Computed values

spin-polarized r²SCAN+rVV10 on geometries relaxed without spin gives a shorted capacitor of wurtzite AlN (0001) between Ti-ended TiN(111) electrodes (6 cation planes thick, rock-salt TiN strained to fit the film, abrupt single-domain model) (remark: the same calculation in HSE06 missed its lab check; the film is so thin that its interfaces distort its middle; sensitive to spin) an electron barrier (interface that the polarization points away from) of 2.31 eV, an electron barrier (interface that the polarization points toward) of 2.47 eV, a hole barrier (interface that the polarization points away from) of 2.63 eV and a hole barrier (interface that the polarization points toward) of 2.47 eV.
PBEsol on r²SCAN+rVV10 geometries predicts that a shorted capacitor of tetragonal (P4mm) PbTiO3 (001) between TiN(001) electrodes (16 cation planes thick, ending in TiO2 below and PbO above, rock-salt TiN strained to fit the film, abrupt single-domain model, polarized away from the top interface) (remark: the same calculation in HSE06 missed its lab check; the electrode is strained by up to 8.1%; sensitive to the k-mesh; carriers spilled into the film in r2SCAN+rVV10, so barriers and fields reflect a pinned band edge, not the interface) has an electron barrier (interface that the polarization points away from) of -0.12 eV, an electron barrier (interface that the polarization points toward) of -0.35 eV, a hole barrier (interface that the polarization points away from) of 1.76 eV and a hole barrier (interface that the polarization points toward) of 1.99 eV.
RPBE on r²SCAN+rVV10 geometries predicts that an MFM capacitor of tetragonal (P4mm) BaTiO₃ (001) with its Ni-terminated NiAl(001) top and bottom electrodes shorted (17 cation planes thick, ending in BaO, CsCl-type NiAl strained to fit the film, abrupt single-domain model) (remark: the same calculation in HSE06 missed its lab check) has an electron barrier (interface that the polarization points away from) of 0.59 eV, an electron barrier (interface that the polarization points toward) of 0.38 eV, a hole barrier (interface that the polarization points away from) of 1.31 eV and a hole barrier (interface that the polarization points toward) of 1.52 eV.
HSE06 band edges on the r²SCAN+rVV10 line-up predicts that the Pt(111)/w-Al₀.₆₇Sc₀.₃₃N(0001)/Pt(111) capacitor in short circuit (8 cation planes thick, ordered alloy with zigzag chains of the rarer cation, fcc Pt strained to fit the film, abrupt single-domain model, with Al in place of all the outermost cations at its top interface, polarized toward the top interface) (remark: this method missed its lab check) has an electron barrier (interface that the polarization points away from) of 2.08 eV, an electron barrier (interface that the polarization points toward) of 2.26 eV, a hole barrier (interface that the polarization points away from) of 2.07 eV and a hole barrier (interface that the polarization points toward) of 1.90 eV.
PBEsol with a finer k-mesh on r²SCAN+rVV10 geometries gives a short-circuited Re(0001)/ZrO₂(001)/Re(0001) capacitor with a polar Pca2_1 film (8 cation planes thick, hcp Re strained to fit the film, abrupt single-domain model, polarization counted from cubic fluorite) (remark: the same calculation in HSE06 missed its lab check; the electrode is strained by up to 6.0%) an electron barrier (interface that the polarization points away from) of 1.30 eV, an electron barrier (interface that the polarization points toward) of 1.82 eV, a hole barrier (interface that the polarization points away from) of 2.58 eV and a hole barrier (interface that the polarization points toward) of 2.06 eV.
HSE06 band edges on the r²SCAN+rVV10 line-up gives a zero-bias (short-circuit) capacitor with Mo(110) contacts on both sides of a P21/c Hf₀.₅Zr₀.₅O₂(001) layer (8 cation planes thick, ordered alloy, clamped to the polar phase's lattice, twofold axis a along the polar phase's long axis, bcc Mo strained to fit the film, abrupt single-domain model) (remark: this method missed its lab check) an electron barrier (mean of both interfaces) of 1.46 eV and a hole barrier (mean of both interfaces) of 4.00 eV.
PBEsol on r²SCAN+rVV10 geometries predicts that the Ta(110)/w-Al₀.₆₇Sc₀.₃₃N(0001)/Ta(110) capacitor in short circuit (8 cation planes thick, ordered alloy with zigzag chains of the rarer cation, bcc Ta strained to fit the film, single domain) (remark: the same calculation in HSE06 missed its lab check; the electrode is strained by up to 5.2%; an interface reacted) has an electron barrier (interface that the polarization points away from) of 0.67 eV, an electron barrier (interface that the polarization points toward) of 0.74 eV, a hole barrier (interface that the polarization points away from) of 2.16 eV and a hole barrier (interface that the polarization points toward) of 2.08 eV.
r²SCAN+rVV10 gives the W(111)/w-AlN(0001)/W(111) capacitor in short circuit (8 cation planes thick, bcc W strained to fit the film, abrupt single-domain model) (remark: the same calculation in HSE06 missed its lab check) an electron barrier (interface that the polarization points away from) of 2.78 eV, an electron barrier (interface that the polarization points toward) of 2.54 eV, a hole barrier (interface that the polarization points away from) of 2.15 eV and a hole barrier (interface that the polarization points toward) of 2.39 eV.
r²SCAN+rVV10 predicts that a polar tetragonal (P4mm) BaTiO₃(001) slab between the (001) faces of two short-circuited iron electrodes (17 cation planes thick, ending in BaO, bcc Fe strained to fit the film, abrupt single-domain model) (remark: the same calculation in HSE06 missed its lab check; sensitive to the k-mesh; carriers spilled into the film in r2SCAN+rVV10, so barriers and fields reflect a pinned band edge, not the interface) has an electron barrier (interface that the polarization points away from) of -0.22 eV, an electron barrier (interface that the polarization points toward) of -0.19 eV, a hole barrier (interface that the polarization points away from) of 2.42 eV and a hole barrier (interface that the polarization points toward) of 2.39 eV.
PBEsol with a finer k-mesh on r²SCAN+rVV10 geometries gives a shorted capacitor of polar (Pca21) Hf0.5Zr0.5O2 (001) between W(110) electrodes (8 cation planes thick, ordered alloy, bcc W strained to fit the film, abrupt single-domain model, polarization counted from cubic fluorite, with La in place of all the outermost cations and 1/2 O removed for each outermost cation at its top interface, polarized toward the top interface) (remark: the same calculation in HSE06 missed its lab check) an electron barrier (interface that the polarization points away from) of 1.29 eV, an electron barrier (interface that the polarization points toward) of 1.35 eV, a hole barrier (interface that the polarization points away from) of 2.74 eV and a hole barrier (interface that the polarization points toward) of 2.68 eV.
PBEsol on r²SCAN+rVV10 geometries gives a short-circuited Ru(0001)/Hf₀.₅Zr₀.₅O₂(111)/Ru(0001) capacitor with a polar Pca2_1 film (6 cation planes thick, ordered alloy, hcp Ru strained to fit the film, abrupt single-domain model, polarization counted from cubic fluorite, with Si in place of all the outermost cations at its top interface, polarized toward the top interface) (remark: the same calculation in HSE06 missed its lab check; the film became distorted at an interface) an electron barrier (interface that the polarization points away from) of 1.59 eV, an electron barrier (interface that the polarization points toward) of 2.01 eV, a hole barrier (interface that the polarization points away from) of 2.32 eV and a hole barrier (interface that the polarization points toward) of 1.90 eV.
TASK on r²SCAN+rVV10 geometries predicts that tetragonal (P4mm) KNbO₃(001) sandwiched between NbO₂-terminated SrNbO₃(001) electrodes under short-circuit conditions (17 cation planes thick, ending in KO, cubic perovskite SrNbO3 strained to fit the film, abrupt single-domain model, polarity named as it started) (remark: the same calculation in HSE06 missed its lab check; the film lost most of its polarization as it relaxed; sensitive to the k-mesh; carriers spilled into the film in r2SCAN+rVV10, so barriers and fields reflect a pinned band edge, not the interface; rough, as the potential in the film isn't linear) has an electron barrier (interface that the polarization points away from) of -0.44 eV, an electron barrier (interface that the polarization points toward) of -0.42 eV, a hole barrier (interface that the polarization points away from) of 2.84 eV and a hole barrier (interface that the polarization points toward) of 2.83 eV.
TASK on r²SCAN+rVV10 geometries gives a shorted capacitor of wurtzite Al0.67Sc0.33N (0001) between Al(111) electrodes (8 cation planes thick, ordered alloy with zigzag chains of the rarer cation, fcc Al strained to fit the film, abrupt single-domain model, with 1/3 N removed for each outermost cation at its top interface, polarized away from the top interface) (remark: the same calculation in HSE06 missed its lab check) an electron barrier (interface that the polarization points away from) of 1.11 eV, an electron barrier (interface that the polarization points toward) of 1.50 eV, a hole barrier (interface that the polarization points away from) of 2.85 eV and a hole barrier (interface that the polarization points toward) of 2.45 eV.
r²SCAN+rVV10 predicts that the short-circuited TaN(111)/wz-Al₀.₆₇Sc₀.₃₃N(0001)/TaN(111) heterostructure with each electrode terminated by its N plane (8 cation planes thick, ordered alloy with zigzag chains of the rarer cation, rock-salt TaN strained to fit the film, abrupt single-domain model) (remark: the same calculation in HSE06 missed its lab check; the electrode is strained by up to 5.4%; an electrode reconstructed) has an electron barrier (interface that the polarization points away from) of 1.34 eV, an electron barrier (interface that the polarization points toward) of 1.29 eV, a hole barrier (interface that the polarization points away from) of 2.00 eV and a hole barrier (interface that the polarization points toward) of 2.05 eV.
LDA on r²SCAN+rVV10 geometries gives the Mo(111)/w-Al₀.₈₆Sc₀.₁₄N(0001)/Mo(111) capacitor in short circuit (8 cation planes thick, ordered alloy with zigzag chains of the rarer cation, bcc Mo strained to fit the film, abrupt single-domain model) (remark: the same calculation in HSE06 missed its lab check; the electrode is strained by up to 5.8%) an electron barrier (interface that the polarization points away from) of 1.38 eV, an electron barrier (interface that the polarization points toward) of 1.13 eV, a hole barrier (interface that the polarization points away from) of 1.94 eV and a hole barrier (interface that the polarization points toward) of 2.19 eV.
PBEsol on r²SCAN+rVV10 geometries gives a shorted capacitor of wurtzite Al0.67Sc0.33N (0001) between C-ended TiC(111) electrodes (8 cation planes thick, ordered alloy with zigzag chains of the rarer cation, rock-salt TiC strained to fit the film, single domain) (remark: the same calculation in HSE06 missed its lab check; the electrode is strained by up to 7.1%; an electrode reconstructed; an interface reacted; a band edge is near the Fermi level in r2SCAN+rVV10, so carriers may spill into the film) an electron barrier (interface that the polarization points away from) of 2.47 eV, an electron barrier (interface that the polarization points toward) of 1.11 eV, a hole barrier (interface that the polarization points away from) of -0.06 eV and a hole barrier (interface that the polarization points toward) of 1.30 eV.